Calculated properties

Calculations on CH2OH on CO-precovered Rh(111) (9.9 CO/nm²) (in-plane cell area 1.01 nm²) with RPBE//rev-vdW-DF2 (remark: the same calculation in rev-vdW-DF2 missed its lab check on clean surfaces) yield a formation energy (against CH4(g), H2O(g) and H2(g)) of 2.62 eV and a change in adsorption energy from the clean surface (positive if weaker) of 0.87 eV. Calculations on Ru(cyclo[C(CHCH3)CHCHCHCH])(dmpd) adsorbed on Ru(10-11) (dmpd: 2,4-dimethylpentadienyl) with r2SCAN+rVV10//rev-vdW-DF2 (remark: the same calculation in rev-vdW-DF2 missed its lab check; close to its periodic image, so may depend on the cell's size; some starts fell apart, so it may be short-lived) yield a formation energy (against Ru(s), CH4(g) and H2(g)) of 10.98 eV. With HSE, we obtain for one H2O molecule incorporated in a-InGaZnO4 (intact or as two OH groups) (at a site beside a void where it rests at charge 0 as two hydroxyls, with O bonded to In at 2.15 Å, In at 2.25 Å, Ga at 2.27 Å, and O bonded to Zn at 2.05 Å, Zn at 2.12 Å, In at 2.38 Å, Fermi level at the conduction band minimum, against water vapour) (remark: a learned potential made the glass; not checked against measurements, and a related check on crystals missed; without dispersion; one site in one model) a formation energy (charge 0) of -0.28 eV. Calculations on adsorbed H atom on C-precovered Mo(321), C precoverage 9.0 × 10¹⁴ cm⁻² (in-plane cell area 1.11 nm²) with rev-vdW-DF2 (remark: this method missed its lab check on clean surfaces; the surface itself rearranges; the search may have missed a lower arrangement of the layer; may include a further rebuilding of the surface) yield a formation energy (against H2(g)) of -0.59 eV and a change in adsorption energy from the clean surface (positive if weaker) of 0.18 eV. Calculations on carbon adatom on the (111) surface of nickel with optB88-vdW//rev-vdW-DF2 (remark: the same calculation in rev-vdW-DF2 missed its lab check) yield a formation energy (against CH4(g) and H2(g)) of 2.00 eV. Calculations on interstitial O in amorphous In-Ga-O with an In/Ga atomic ratio of 3/1 (at a site where it rests at charge 0 as a peroxide ion, with O bonded to In at 2.11 Å, In at 2.13 Å, and O bonded to In at 2.12 Å, Ga at 2.14 Å, Fermi level at the conduction band minimum, against ½O2) with HSE06 (relaxed in HSE06) (remark: a learned potential made the glass; not checked against measurements, and a related check on crystals missed; one site in one model; includes a lasting rearrangement of the glass) yield a formation energy (charge 0) of 1.09 eV. With rev-vdW-DF2, we obtain for CH2CCHC adsorbed on Ir(111) (remark: this method missed its lab check) a formation energy (against CH4(g) and H2(g)) of 3.56 eV. With HSE, we obtain for C_i near the SiO2/4H-SiC(11-20) interface (4.7 Å into the amorphous SiO2 from interface 1, bonded to 2 O + 1 Si at charge +2, bonded to 1 O + 2 Si at charge -2, Fermi level at the VBM of 4H-SiC, against graphite) (remark: one site in one model; includes a wider rearrangement of the stack; not checked against measurements) a formation energy (charge 0) of 4.62 eV. With HISS, we obtain for Zn_Al defect near the interface between amorphous Al2O3 and the amorphous InGaZnO4 beneath it (1.6 Å into the amorphous Al2O3 from interface 1, at a site bonded to 4 O, Fermi level at the VBM of amorphous InGaZnO4, against hcp Zn and fcc Al) (remark: one site in one model; not converged with the cell's size; a hybrid's energy for a metal is a doubtful reference; not checked against measurements) a formation energy (charge -1) of 6.70 eV. With r²SCAN, we obtain for vacant O site near the boundary between non-crystalline HfO2 and non-crystalline Al2O3 (a-Al2O3 side, 1.0 Å from interface 2, local coordination 2 Al + 1 Hf, Fermi level at the valence band maximum of a-HfO2, O2 molecule reference) (remark: one site in one model; not converged with the cell's size; a lower structure may be missing; not checked against measurements) a formation energy (charge +2) of 0.48 eV. With RPBE//rev-vdW-DF2, we obtain for the CHCHCHCCH adsorbate on the Si termination of hexagonal MoSi2(10-11) (remark: the same calculation in rev-vdW-DF2 missed its lab check) a formation energy (against CH4(g) and H2(g)) of 6.85 eV. With HSE, we obtain for hydrogen interstitial (H_i) in a-In-Ga-Zn-O with In:Ga:Zn = 1:3:6 (averaged over 3 sites with the hydroxyl O coordinated by 1 Ga and 2 Zn, E_F at the CBM, referenced to ½H2) (remark: a learned potential made the glass; not checked against measurements) a formation energy (charge +1) of -0.27 eV. Calculations on CH2CC/TaSi2(10-12) (Si-terminated) with r2SCAN+rVV10//rev-vdW-DF2 (remark: the same calculation in rev-vdW-DF2 missed its lab check) yield a formation energy (against CH4(g) and H2(g)) of 3.84 eV. Calculations on TiCpCl2 adsorbed on Al-terminated Al3Ti(110) with optB88-vdW//rev-vdW-DF2 (remark: the same calculation in rev-vdW-DF2 missed its lab check) yield a formation energy (against Ti(s), CH4(g), HCl(g) and H2(g)) of 0.58 eV. Calculations on the O-site F dopant in amorphous InGaZnO (In/Ga/Zn = 2/2/1) (O site, originally CN = 3 with r(O–Ga) = 1.87, 1.90 Å and r(O–In) = 2.33 Å, E_C − E_F = 0, w.r.t. ½F2 and ½O2) with r²SCAN (remark: a learned potential made the glass; not checked against measurements; one site in one model) yield a formation energy (charge +1) of -1.05 eV. Calculations on OH adsorbed on (10-11)-oriented ε-TaN terminated by nitrogen atoms with optB88-vdW//rev-vdW-DF2 (remark: the same calculation in rev-vdW-DF2 missed its lab check) yield a formation energy (against H2O(g) and H2(g)) of -2.21 eV.